DFT results

Compound, Space group, System, Theory, Remark, Result, expt.
Na₂ZrTe₃, "C2/m, no. 12", -, r2SCAN, -, bulk modulus 29 GPa, -
Tl₂SnCl₆ (thallium hexachlorostannate), "Fm-3m, no. 225", (111) surface plane, "HSE06, as a correction to r2SCAN+rVV10", -, ionisation energy by HSE06 8.24 eV; electron affinity by HSE06 at the most stable face 4.36 eV, -
delafossite YCuO2, R-3m, -, r2SCAN, -, density 5.00 g/cm³; energy above competing phases 21 meV/atom; cohesive energy 6.02 eV/atom, -
2H-niobium diselenide, "P6₃/mmc, no. 194", -, r2SCAN+rVV10, -, exfoliation energy 22.58 meV/Å², -
Ti3CSb, Cmcm, (011) surface, r2SCAN, -, surface energy 1.79 J/m2, -
Te₂Br₂Cl₂, "P1, no. 1", -, r2SCAN+rVV10, -, shear modulus 8 GPa; Young's modulus 20 GPa, -
wurtzite CdS, P63mc, -, DD-r2SCANH with spin-orbit coupling, -, calculated band gap 2.69 eV, band gap 2.42 eV (bulk)
CsRbS, "P4/nmm, no. 129", -, HSE06, -, calculated least direct gap 3.16 eV, -
C₂N₂ (ethanedinitrile), "Pbca, no. 61", (001) surface plane, "band alignment (HSE06, as a correction to r2SCAN+rVV10)", about 0.5 eV less on a face of like energy, limiting barrier from silicon by HSE06 0.73 eV; barrier for electrons from silicon by HSE06 at the most stable face 0.73 eV, -
AgCuHgSnSe₄(213), "I-4, no. 82", -, r2SCAN, -, surface energy 0.38 J/m2, -
Ga₃AlP₄, "I-42m, no. 121", -, "HSE06 with spin-orbit coupling where it matters, averaged at 300 K, over all directions", -, mean hole mass in HSE06 0.56 mₑ, -
CaNi₄Zn, "P-6m2, no. 187", -, r2SCAN, -, shear modulus 63 GPa; Young's modulus 161 GPa, -